DFT-r2SCAN gives Ta4NbMo (C2/m, #12) an interband contribution to ε2 at 3 eV of 19 and an interband contribution to ε2 at 5 eV of 17. DFT-r2SCAN predicts that HfCuAgZn (F-43m, #216) has an interband contribution to ε2 at 3 eV of 12 and an interband contribution to ε2 at 5 eV of 13. DFT-r2SCAN predicts that Pd5Ag2Sn (I4/mmm, #139) has an interband contribution to ε2 at 0.5 eV of 90, an interband contribution to ε2 at 0.75 eV of 93, an interband contribution to ε2 at 1 eV of 64, an interband contribution to ε2 at 1.25 eV of 43, an interband contribution to ε2 at 1.5 eV of 29 and an interband contribution to ε2 at 2 eV of 19. DFT-r2SCAN gives YPtAuGa2 (P4/nmm, #129) an interband contribution to ε2 at 3 eV of 8.3 and an interband contribution to ε2 at 5 eV of 7.3. DFT-r2SCAN gives Y2Ru2In (Immm, #71) an interband contribution to ε2 at 0.5 eV of 45, an interband contribution to ε2 at 0.75 eV of 26, an interband contribution to ε2 at 1 eV of 23, an interband contribution to ε2 at 1.25 eV of 38, an interband contribution to ε2 at 1.5 eV of 28 and an interband contribution to ε2 at 2 eV of 19. r²SCAN+rVV10 gives Y6Bi3SbSe2 (C2/m, #12) an interband contribution to ε2 at 0.5 eV of 1.9, an interband contribution to ε2 at 0.75 eV of 1.1, an interband contribution to ε2 at 1 eV of 2.0, an interband contribution to ε2 at 1.25 eV of 4.8, an interband contribution to ε2 at 1.5 eV of 5.6 and an interband contribution to ε2 at 2 eV of 8.8. DFT-r2SCAN gives Sc6NiSb2 (P-62m, #189) an interband contribution to ε2 at 0.5 eV of 35, an interband contribution to ε2 at 0.75 eV of 28, an interband contribution to ε2 at 1 eV of 26, an interband contribution to ε2 at 1.25 eV of 25, an interband contribution to ε2 at 1.5 eV of 20 and an interband contribution to ε2 at 2 eV of 11. DFT-r2SCAN predicts that Y3Au4Al7 (C2/m) has an interband contribution to ε2 at 3 eV of 13 and an interband contribution to ε2 at 5 eV of 8.2.